First-principles data

Within r2SCAN, orthorhombic Ag₂Au₂Zn (Cmc2₁) is found to have an average Bader charge of Ag of 0.14 e, an average Bader charge of Au of -0.42 e and an average Bader charge of Zn of 0.55 e.
orthorhombic ZrTiSi₂ (Pmn2₁) was studied in r2SCAN, where its per-atom electron population of the occupied Zr(4d) states equals 3.3, its Zr 4d-band center vs. EF (occupied states) equals -2.40 eV, its per-atom electron population of the occupied Ti(3d) states equals 3.1, its Ti 3d-band center vs. EF (occupied states) equals -1.93 eV, its per-atom electron population of the occupied Si(3p) states equals 2.9 and its Si 3p-band center vs. EF (occupied states) equals -3.85 eV.
Within r2SCAN, tetragonal Ni₁₅PtAl₄ (P4/mmm) (remark: metallic, and in good metals electrons carry most of the heat) is found to have a B/G of 2.08, a vl of 6.18 km/s, a transverse sound velocity of 3.34 km/s, an average sound velocity of 3.73 km/s, a T_Debye of 497 K and a minimum lattice contribution to the thermal conductivity of 1.4 W m⁻¹ K⁻¹.
Within r2SCAN, rhombohedral SrScMg₂In₄ (R-3m) is found to have an atomic volume of 26.7 Å³/atom.
Within r2SCAN, hexagonal DyMgIn (P-62m) is found to have a ρλ along the worst axis of 119 ×10⁻¹⁶ Ω m².
Within r2SCAN+rVV10, C10H16CoN2O4S4 (P21/c) is found to have an effective density of states at the valence band edge at 300 K of 4.4e+20 cm⁻³, an energy separation to the next valence band of the same spin of 0.00 eV and an absolute energy difference between the majority- and minority-spin VBMs of 0.16 eV.
monoclinic TaTcS₄ (Pm) was studied in r2SCAN+rVV10, where its average Bader charge of Ta equals 1.88 e, its average Bader charge of Tc equals 0.90 e and its average Bader charge of S equals -0.69 e.
monoclinic K₂ZnPd₂O₆ (C2/m) was studied in HSE06, where its calculated band-gap energy equals 3.07 eV.